formula, case, functional, remark, forward barrier from the adsorbed state [eV], relative energy of the TS (separated reactants = 0) [eV], "reverse activation barrier Ea,r with respect to the adsorbed products [eV]", "overall activation energy (maximum energy increase from any state to any later state, including desorption) [eV]"
α-cristobalite SiO₂(101) surface with 4.9 single silanol groups/nm², "reaction B-O-H* + Ti(OMe)4 → B-O-Ti(OMe)3* + MeOH (next cycle's ligand exchange; following O-H* + BCl3 → O-BCl2* + HCl and then O-BCl2* + H2O → O-BCl(OH)* + HCl and then O-BCl(OH)* + H2O → O-B(OH)2* + HCl; the grafted B is bonded to one O of the surface), simulation box cross-sectional area: 1.63 nm2", HSE06-D3(BJ)//r²SCAN+rVV10 with a ωB97M-V cluster correction, r2SCAN+rVV10 missed its lab check on barriers, 0.62, -0.68, 0.54, 0.76